{"compound": "RbPt2S3", "space_group": "R-3m", "system": "F on S's site", "method": "r2SCAN with HSE06 band edges", "unpaired electron number in the q = +1 state": 0.00, "unpaired electron number in the q = 0 state": 1, "unpaired electron number in the q = -1 state": 0.00}
{"compound": "AlInCu2Te4", "space_group": "#121", "system": "antisite indium on the copper sublattice (In_{Cu})", "method": "r2SCAN+rVV10 with HSE06 band edges", "remark": "further charges may be stable", "unpaired electron number in the q = +2 state": 0.00, "unpaired electron number in the q = +1 state": 1}
{"compound": "Ca5SrO6", "space_group": "#12", "system": "substitutional nitrogen impurity at the oxygen site (N_{O}), Wyck. 4i, x/a = 0.26, y/b = 0, z/c = 0.74", "method": "r2SCAN with HSE06 band edges", "remark": "further charges may be stable", "unpaired electron number in the q = +3 state": 0.00, "unpaired electron number in the q = +1 state": 2, "unpaired electron number in the q = 0 state": 1, "unpaired electron number in the q = -1 state": 0.00}
{"compound": "VCu2RbS4", "space_group": "#40", "system": "substitutional silicon impurity at the vanadium site (Si_{V})", "method": "r2SCAN with HSE06 band edges", "remark": "further charges may be stable", "unpaired electron number in the q = 0 state": 1, "unpaired electron number in the q = -1 state": 0.00}